At the PBEsol level, Pd₂EuP₂ (space group I4/mmm, no. 139) shows an electronic mean free path λ at T = 300 K weighted by contribution to the current of 8.4 nm and an absolute spin polarisation of the current of 0.0 %.
At the HSE06 level, electrons in BiTb (space group Fm3̄m, no. 225) shows a (S²σ/τ)_max at T = 300 K of 0.98 ×10¹⁰ W/(m K² s), a (S²σ/τ)_max at T = 600 K of 3.8 ×10¹⁰ W/(m K² s) and a (S²σ/τ)_max at T = 900 K of 8.5 ×10¹⁰ W/(m K² s).
According to r²SCAN+rVV10, In₃AsP₂ (space group Cc, no. 9) (at 300 K) has a lattice thermal conductivity κL of 32 W/m-K, a kL (no isotope scattering) of 32 W/m-K, a κ_lat (grain size 100 nm) of 7.0 W/m-K, a thermal diffusivity of the lattice of 22 mm²/s, a CV/V of 1.45 MJ/(m³ K) and an anharmonic phonon linewidth as a percentage of phonon frequency (weighted by heat capacity) of 0.68.
According to r²SCAN + spin-orbit coupling, SnZrTe₄ (space group Cmc2₁, no. 36) (remark: The undoped crystal's own electrons and holes change the coefficient by 10 μV/K or more up to 10¹⁹ per cm³ at 600 K and up to 10²⁰ at 900 K, and the second set's often at heavier doping and lower temperature too. Those values hang on the gap, and on giving electrons and holes the same relaxation time. r2SCAN usually makes a gap too narrow. HSE06 gives these bands a gap of 0.50 eV) has a σc/τ (undoped, 300 K) of 0.0099 ×10¹⁸ per Ω m s, a σc/τ (undoped, 600 K) of 0.37 ×10¹⁸ per Ω m s and a σc/τ (undoped, 900 K) of 1.5 ×10¹⁸ per Ω m s.
At the r2SCAN level, SrGeB₂O₆ (space group R3̄, no. 148) shows a heat of formation of -2.59 eV per atom.
According to r2SCAN, AlCuSeS (space group Cc, no. 9) (at 600 K) has a third-order force as a percentage of the second-order force for classical thermal displacements of 28, a percent 4-phonon contribution to τ⁻¹ of heat-carrying phonons of 20 and a percentage of lattice thermal conductivity from wave-like tunnelling of 7.
According to r²SCAN + spin-orbit coupling, electrons in chalcopyrite InCuSe₂ (space group I4̄2d, no. 122) (remark: The undoped crystal's own electrons and holes change the coefficient by 10 μV/K or more up to 10¹⁸ per cm³ at 300 K, up to 10¹⁸ at 600 K and up to 10¹⁹ at 900 K, and the second set's often at heavier doping and lower temperature too. Those values hang on the gap, and on giving electrons and holes the same relaxation time. r2SCAN can close a real gap) has a Seebeck coefficient at 600 K and a carrier concentration of 1e+18 cm⁻³ of -73 uV/K and a Seebeck coefficient at 600 K and a carrier concentration of 1e+19 cm⁻³ of -87 uV/K.
According to r2SCAN, the V 2p core level of Li3VO4 (space group Pmn21) (reference: vanadium, in space group 229) has a binding energy below the valence band edge of 514.24 eV, a core-electron binding energy shift (ΔCEBE) of 2.14 eV, a ΔBE (initial-state contribution) of -0.37 eV and a screening contribution to the core-level shift of 2.51 eV.
According to r2SCAN, PtLi₂F₆ (space group P4₂/mnm, no. 136) (at 300 K) has a lattice thermal conductivity κL in the a direction of 3.3 W/m-K, a lattice thermal conductivity κl in the b direction of 3.3 W/m-K and a c-axis lattice thermal conductivity of 3.0 W/m-K.
At the r2SCAN level, K-dawsonite (KAl(CO₃)(OH)₂) shows an average on-site force constant of K of 40 N/m, an average on-site force constant of Al of 352 N/m, an average on-site force constant of H of 268 N/m, an average on-site force constant of C of 911 N/m and an average on-site force constant of O of 422 N/m.
At the r2SCAN level, Cu3Zn(OH)6Cl2 (space group R-3m) shows an average on-site force constant of Cu of 204 N/m, an average on-site force constant of Zn of 140 N/m, an average on-site force constant of O of 392 N/m, an average on-site force constant of H of 254 N/m and an average on-site force constant of Cl of 52 N/m.
At the r2SCAN level, PtY₆O₁₂ (space group R3̄, no. 148) shows an average on-site force constant of Y of 213 N/m, an average on-site force constant of Pt of 685 N/m and an average on-site force constant of O of 171 N/m.
At the r2SCAN level, Bi₂Sr₂O₇ (space group Imma, no. 74) shows a 1D u_rms(Sr) at 0 K of 0.043 Å, a 1D u_rms(Bi) at 0 K of 0.027 Å and a 1D u_rms(O) at 0 K of 0.061 Å.
At the r²SCAN + spin-orbit coupling level, holes in SrRh₂P₄O₁₄ (space group P1̄, no. 2) shows a Seebeck coefficient at 300 K and a carrier concentration of 1e+18 cm⁻³ of 686 uV/K, a Seebeck coefficient at 300 K and a carrier concentration of 1e+19 cm⁻³ of 488 uV/K, a Seebeck coefficient at 300 K and a carrier concentration of 1e+20 cm⁻³ of 290 uV/K and a Seebeck coefficient at 300 K and a carrier concentration of 1e+21 cm⁻³ of 95 uV/K.
According to HSE06 + spin-orbit coupling, MoYB₄ (space group Pbam, no. 55) has an intrinsic Saa(300 K) of -296 uV/K, an intrinsic Saa(600 K) of -241 uV/K, an intrinsic Saa(900 K) of -195 uV/K, an intrinsic Seebeck coefficient along the b axis at 300 K of -666 uV/K, an intrinsic Seebeck coefficient along the b axis at 600 K of -441 uV/K and an intrinsic Seebeck coefficient along the b axis at 900 K of -322 uV/K.
According to r2SCAN, trigonal YOF (at 600 K) has a median mean free path of heat-carrying phonons of 8.3 nm, a median vg of heat-carrying phonons of 3.5 km s⁻¹ and a median phonon scattering time for heat-carrying modes of 2.3 ps.
According to r2SCAN, CrSc₃Mg₂S₈ (space group R3̄m, no. 166) (at 300 K) has a median mean free path of heat-carrying phonons of 130 nm, a median vg of heat-carrying phonons of 3.3 km s⁻¹ and a median phonon scattering time for heat-carrying modes of 32 ps.
According to r2SCAN, RuGaCa₂O₆ (space group P2₁/c, no. 14) (at 300 K) has a frequency ω at which the normalized cumulative κL of 100 nm grains reaches 50% of 102 cm^-1 and a frequency ω at which the normalized cumulative κL of 100 nm grains reaches 90% of 233 cm^-1.
According to HSE06 + spin-orbit coupling, holes in β-AgMgSb has a Seebeck coefficient at 300 K and a carrier concentration of 1e+18 cm⁻³ of 7 uV/K, a Seebeck coefficient at 300 K and a carrier concentration of 1e+19 cm⁻³ of 7 uV/K, a Seebeck coefficient at 300 K and a carrier concentration of 1e+20 cm⁻³ of 8 uV/K and a Seebeck coefficient at 300 K and a carrier concentration of 1e+21 cm⁻³ of 7 uV/K.
According to r2SCAN, AlHg₂AgS₄ (space group I4̄2m, no. 121) has an average on-site force constant of Ag of 42 N/m, an average on-site force constant of Hg of 66 N/m, an average on-site force constant of Al of 193 N/m and an average on-site force constant of S of 131 N/m.
According to r2SCAN, SrBi3CuS6 (space group Pmc21) has a strongest infrared line wavenumber of 108 cm^-1, an infrared intensity IIR of the strongest IR-active phonon of 990 km/mol, a total IR intensity of 7269 km/mol and a highest polar LO phonon frequency of 300 cm^-1.
According to r²SCAN and HSE06, Ru₂CuSr₆O₁₂ (space group C2/m, no. 12) has an ε_inf of 4.93, an ionic contribution to the dielectric constant of 13.2, an index of refraction of 2.22, a birefringence of 0.128, a below-bandgap Fresnel reflectance of 0.143 and an electronic polarizability of 39.2 Å³ per formula unit.
At the HSE06 + spin-orbit coupling level, holes in orthorhombic Ag₂SO₄ shows a Seebeck coefficient at 300 K and a carrier concentration of 1e+18 cm⁻³ of 678 uV/K, a Seebeck coefficient at 300 K and a carrier concentration of 1e+19 cm⁻³ of 481 uV/K, a Seebeck coefficient at 300 K and a carrier concentration of 1e+20 cm⁻³ of 289 uV/K and a Seebeck coefficient at 300 K and a carrier concentration of 1e+21 cm⁻³ of 121 uV/K.
At the r²SCAN+U level, barbosalite (Fe₃P₂O₁₀H₂) (at 300 K) shows a lattice thermal conductivity κL of 3.3 W/m-K, a kL (no isotope scattering) of 3.3 W/m-K, a κ_lat (grain size 100 nm) of 2.8 W/m-K, a thermal diffusivity of the lattice of 1.3 mm²/s, a CV/V of 2.48 MJ/(m³ K) and an anharmonic phonon linewidth as a percentage of phonon frequency (weighted by heat capacity) of 3.0.